DFT-PBEsol gives La2I (P-3m1, No. 164) a mean atomic volume of 35.0 Å3/atom.